First-principles data

Compound  Space group  System  Functional  Energy of formation of the defect with the Fermi energy at the gap centre, in the growth limit that favours it [eV]
Cu3AuP4N8  P-4  interstitial H  the study of a defect (r²SCAN, against HSE06's band edges)  1.93
pyrochlore Y2Pt2O7  -  Sr-for-Y substitution (SrY)  the study of a defect (r²SCAN, against HSE06's band edges, with one trapped carrier's self-interaction removed)  0.39
AgAu2TaSe4  P-42m  interstitial H  the study of a defect (r²SCAN+rVV10, against HSE06's band edges)  1.41
monoclinic gallium aluminum antimonide Ga4Al5Sb9  C2  interstitial H (H(i))  the study of a defect (r²SCAN+rVV10, against HSE06's band edges)  1.62